AlRu2B2 in P4/mbm by HSE03 => atomic volume 10.1 Å3/atom
BaSr5SSe3Te2 in Cm by DFT (r2SCAN) => atomic volume 33.5 Å3/atom